Formula; Symmetry; Method; Result
Sr3Mg2Au4Ga2; P-3m1; r2SCAN meta-GGA; "first-neighbor distance r(Au–Ga) 2.61 Å; first-neighbor distance r(Mg–Au) 2.73 Å; first-neighbor distance r(Sr–Au) 3.25 Å"
Bi2Ge2O7; C2/m; r²SCAN+SOC; "spin-orbit-induced spin splitting in the valence band 0.00 meV; valence-band spin-splitting strength α_v 0.00 eV Å; spin-orbit-induced spin splitting in the conduction band 0.00 meV; CB spin-splitting coefficient α 0.00 eV Å"
Sc3MoB7; Cmcm; r2SCAN meta-GGA; "B–B nearest-neighbor distance 1.72 Å; first-neighbor distance r(Mo–B) 2.27 Å; first-neighbor distance r(Sc–B) 2.49 Å"
manganese(III) carbonate; P1; r²SCAN+U shifted to the HSE06 gap; "n_∞ 1.82; ε_∞ 3.31; refractive index n (λ = 589 nm) 1.99; long-wavelength birefringence 0.218; birefringence at a wavelength of 589 nm 0.416; direct-transition absorption onset at α = 1 × 10⁴ cm⁻¹ 2.41 eV"